| Crystal | Case | Functional | Remark | Result |
|---|---|---|---|---|
| Ni deposited on Ni(111) by thermal ALD, precursor Ni(dmap)2, co-reactant CH$_3$OH | doses: 10 Pa for 2 s then 100 Pa for 10 s, with 5 s purges, dmap: 1-dimethylamino-2-propoxide | a mean-field microkinetic model on RPBE//rev-vdW-DF2 (worse than guessing on published processes) | this model missed its lab check; the model has no sink for the precursor's carbon, so any that stays limits growth; no growth of Ni; that may be false, as this functional puts deposition too far uphill | net Ni growth per cycle (100 °C) 0.00 atoms/nm²; net Ni growth per cycle (200 °C) 0.00 atoms/nm²; net Ni growth per cycle (300 °C) 0.00 atoms/nm²; net Ni growth per cycle (400 °C) 0.00 atoms/nm² |
| NO adsorbed on Mo(110) precovered with 1.1 PhMe per nm² | in-plane cell area 1.75 nm² | r²SCAN+rVV10//rev-vdW-DF2 | the same calculation in rev-vdW-DF2 missed its lab check on clean surfaces; the clean surface's cell may differ in width | change in adsorption energy from the clean surface (positive if weaker) -0.05 eV |